First-principles data

## GaLa2Sb4 [P-4m2, No. 115], neutral lanthanum vacancy, 28-atom supercell
PBEsol results
electronic density of states near the Fermi level (within about 0.4 eV): 0.322 states/eV per atom

## Ga2CoTi6 [P-62m, No. 189], neutral hydrogen interstitial defect, 27-atom supercell
PBEsol results
electronic density of states near the Fermi level (within about 0.4 eV): 1.105 states/eV per atom

## Rh5NbSi [P4/mmm, No. 123], neutral nitrogen interstitial defect, 28-atom supercell
r²SCAN+D3(BJ)+SOC results
electronic density of states near the Fermi level (within about 0.4 eV): 0.640 states/eV per atom

## AlRuMnTi [F-43m, No. 216], substitutional molybdenum impurity at the manganese site, 1/8 substitution
r2SCAN results
electronic density of states near the Fermi level (within about 0.4 eV): 0.652 states/eV per atom
spin polarization near E_F: -28.36 %
largest single-site spin moment (m_max): 3.628 μB

## Bi4RhLa2 [P-4m2, No. 115], substitutional silicon impurity at the bismuth site (site 2 of 3), 1/16 substitution
r²SCAN+SOC results
electronic density of states near the Fermi level (within about 0.4 eV): 0.669 states/eV per atom

## ZrPdNiSn [F-43m], neutral Sn vacancy, 32-atom cell
MS-PBEl results
electronic density of states near the Fermi level (within about 0.4 eV): 0.501 states/eV per atom

## IrTiY2Si2 [P-4m2, No. 115]
PBEsol results
electronic density of states near the Fermi level (within about 0.4 eV): 0.792 states/eV per atom
spin polarization near E_F: -0.61 %
largest single-site spin moment (m_max): 0.098 μB

## Ta2Ba3LiO9 [P-3m1, No. 164], substitutional zirconium impurity at the tantalum site, 1/6 substitution
r2SCAN results
electronic density of states near the Fermi level (within about 0.4 eV): 0.691 states/eV per atom

## GaIn5Te4Se2 [P3m1, No. 156], substitutional silicon impurity at the indium site (site 4 of 5), 1/15 substitution
rev-vdW-DF2 results
electronic density of states near the Fermi level (within about 0.4 eV): 0.403 states/eV per atom

## Sr3BiO6 [R-3], Ba substituting for Sr (site 2 of 2), 16.7% Ba
PBEsol results
electronic density of states near the Fermi level (within about 0.4 eV): 1.021 states/eV per atom

## In2Au4ScLa [R-3m, No. 166], substitutional cadmium impurity at the gold site (14-fold site), 1/16 substitution
PBEsol results
electronic density of states near the Fermi level (within about 0.4 eV): 0.431 states/eV per atom

## CoNi2InSb [P-6m2], neutral In interstitial, 30-atom cell
SCAN results
electronic density of states near the Fermi level (within about 0.4 eV): 0.757 states/eV per atom

## Ga2Cu2Ni2TiHf [P-4m2, No. 115], neutral hafnium vacancy, 32-atom supercell
r2SCAN results
electronic density of states near the Fermi level (within about 0.4 eV): 0.479 states/eV per atom

## NbB2 [P-3m1, No. 164], substitutional selenium impurity at the boron site, 1/36 substitution
r²SCAN-L results
electronic density of states near the Fermi level (within about 0.4 eV): 0.400 states/eV per atom

## Mo3Ti [Cmmm, No. 65]
HISS results
electronic density of states near the Fermi level (within about 0.4 eV): 0.585 states/eV per atom

## W2Ta3N5 [P-6m2, No. 187], neutral nitrogen vacancy (site 3 of 3), 40-atom supercell
r²SCAN+SOC results
electronic density of states near the Fermi level (within about 0.4 eV): 0.365 states/eV per atom

## ScVPd14 [P4/mmm]
r2SCAN results
electronic density of states near the Fermi level (within about 0.4 eV): 1.070 states/eV per atom
spin polarization near E_F: 16.94 %
largest single-site spin moment (m_max): 1.704 μB

## AlGaRhRuTa2 [Amm2, No. 38]
optB88-vdW results
electronic density of states near the Fermi level (within about 0.4 eV): 0.459 states/eV per atom

## SnCdPb2Te4 [P4/mmm, No. 123]
r2SCAN results
remark: doubtful
electronic density of states near the Fermi level (within about 0.4 eV): 0.131 states/eV per atom

## Mg7Sb [P-6m2, No. 187]
vdW-DF-cx results
remark: doubtful
electronic density of states near the Fermi level (within about 0.4 eV): 0.430 states/eV per atom

## AgPd14Nb [P4/mmm, No. 123], neutral niobium on the palladium site (site 5 of 5), 32-atom supercell
PBEsol results
electronic density of states near the Fermi level (within about 0.4 eV): 0.860 states/eV per atom

## GaIr4Y2Ge3 [P-4m2, No. 115]
HSE12s results
electronic density of states near the Fermi level (within about 0.4 eV): 0.432 states/eV per atom

## Mo3Ti2Si4 [P2_1/c, No. 14], substitutional antimony impurity at the silicon site (next to 4 Mo, 1 Si and 4 Ti), 1/16 substitution
PBEsol results
electronic density of states near the Fermi level (within about 0.4 eV): 0.729 states/eV per atom

## Zn2NiCuSi [P2/m, No. 10]
HSEsol results
remark: doubtful
electronic density of states near the Fermi level (within about 0.4 eV): 0.189 states/eV per atom